{"compound": "hydrogenated amorphous silicon carbide (SiC:H) with 42% H (modelled as Si40C44H60)", "system": "reaction Si-H + CH3OH → Si-OCH3 + H2 of one molecule with one Si-H bond, at one 1.49 Å bond picked for a low transition state, with the attacked Si bonded to 1 H and 3 C, and the leaving H to 1 Si, in the product", "method": "r²SCAN+rVV10", "remark": "the glass is a bond-switching model", "Si–O distance (attacked atom to the molecule's O) [Å]": 1.65}